Calculated properties

GGA-PBEsol predicts that ordered Sr₀.₇₅Ca₀.₂₅Cl₂ (Pm3̄m, cubic) has a longitudinal speed of sound in a polycrystal of 4.387 km/s, a transverse speed of sound in a polycrystal of 2.162 km/s and an elastic Debye temperature of 241.7 K. B3LYP gives La₂NaTe₄Tl (P2/m, monoclinic) (remark: without LO-TO splitting) a highest zone-center phonon of 141 cm-1.